interstitial H in a stack of monoclinic ZrO2(010) between TiN(001) electrodes, 1.9 Å from the electrode's outer plane at interface 1, 9.2×10¹³ per cm² by HSE06 hybrid DFT (remark: one site in one model; the defect moves or rebonds away from this site) => ΔN_Bader of the electrode due to the defect (positive for electrons gained) -0.33, charge state of the H atom by Bader charge partitioning -0.67 e
Mg replacing Al in amorphous Al2O3 between molybdenum (110) electrodes, 2.9 Å from the electrode's outer plane at interface 1, at a site bonded to 4 O, 8.9×10¹³ per cm² by DFT (PBEsol) (remark: one site in one model; includes another atom's leaving its site) => ΔN_Bader of the electrode due to the defect (positive for electrons gained) -0.33, charge state of the Mg atom by Bader charge partitioning 1.73 e
substitutional nitrogen on the oxygen site in an orthorhombic Hf0.5Zr0.5O2 capacitor with TiN(111) top and bottom electrodes, 1.4 Å from the electrode's outer plane at interface 2, at a site bonded to 2 Hf + 3 Ti, 6.3×10¹³ per cm² by DFT (PBEsol) (remark: one site in one model) => ΔN_Bader of the electrode due to the defect (positive for electrons gained) -0.19, charge state of the N atom by Bader charge partitioning -1.75 e
O_i in an W(110)/a-HfO2/W(110) stack, 2.2 Å from the electrode's outer plane at interface 2, 8.8×10¹³ per cm² by HSE06 hybrid DFT (remark: one site in one model; includes another atom's leaving its site) => ΔN_Bader of the electrode due to the defect (positive for electrons gained) -0.95, charge state of the O atom by Bader charge partitioning -1.35 e
substitutional F at the O site in an amorphous SiO2 stack between Ru(0001) electrodes with 1.1 extra O/nm², 2.4 Å from the electrode's outer plane at interface 1, at a site bonded to 1 Ru + 1 Si, 10.5×10¹³ per cm² by DFT (PBEsol) (remark: one site in one model) => ΔN_Bader of the electrode due to the defect (positive for electrons gained) 0.43, charge state of the F atom by Bader charge partitioning -0.85 e
substitutional C at the O site in an amorphous Al2O3 stack between W(110) electrodes with 6.2 extra O/nm², 1.2 Å from the electrode's outer plane at interface 1, at a site bonded to 1 Al + 3 W, 8.8×10¹³ per cm² by HSE06 hybrid DFT (remark: one site in one model; unstable Bader basins) => ΔN_Bader of the electrode due to the defect (positive for electrons gained) -0.31, charge state of the C atom by Bader charge partitioning -1.79 e
interstitial O in a stack of amorphous HfO2 between TiN(001) electrodes, 1.7 Å from the electrode's outer plane at interface 1, 8.6×10¹³ per cm² by r2SCAN meta-GGA (remark: one site in one model; the defect moves or rebonds away from this site) => ΔN_Bader of the electrode due to the defect (positive for electrons gained) -0.92, distance from the O atom to its nearest bonded neighbour, Ti 1.89 Å, charge state of the O atom by Bader charge partitioning -1.27 e
N_O substitution in the TaN(001)/amorphous HfO2/TaN(001) sandwich containing 4.8 extra O per nm², 2.1 Å from the electrode's outer plane at interface 1, at a site bonded to 2 Hf + 1 Ta, 8.0×10¹³ per cm² by r2SCAN meta-GGA (remark: one site in one model) => ΔN_Bader of the electrode due to the defect (positive for electrons gained) -0.31, distance from the N atom to its nearest bonded neighbour, Ta 1.85 Å, charge state of the N atom by Bader charge partitioning -1.57 e
C on O's site in a stack of monoclinic HfO2(001) between Ti3AlC(001) electrodes, 1.5 Å from the electrode's outer plane at interface 1, at a site bonded to 2 Hf + 1 Ti, 7.5×10¹³ per cm² by r2SCAN meta-GGA (remark: one site in one model; the defect moves or rebonds away from this site) => ΔN_Bader of the electrode due to the defect (positive for electrons gained) -1.23, distance from the C atom to its nearest bonded neighbour, Al 2.01 Å, charge state of the C atom by Bader charge partitioning -2.30 e
F on O's site in a stack of orthorhombic Hf0.5Zr0.5O2 between W(001) electrodes, 2.1 Å from the electrode's outer plane at interface 1, at a site bonded to 2 Hf + 1 W, 7.5×10¹³ per cm² by DFT (PBEsol) (remark: one site in one model) => ΔN_Bader of the electrode due to the defect (positive for electrons gained) 0.27, charge state of the F atom by Bader charge partitioning -0.81 e
Si on Hf's site in a stack of amorphous HfO2 between Ru(0001) electrodes, 3.0 Å from the electrode's outer plane at interface 1, at a site bonded to 5 O + 3 Ru, 10.5×10¹³ per cm² by HSE06 hybrid DFT (remark: one site in one model; includes another atom's leaving its site; run without spin) => ΔN_Bader of the electrode due to the defect (positive for electrons gained) -0.17, charge state of the Si atom by Bader charge partitioning 3.29 e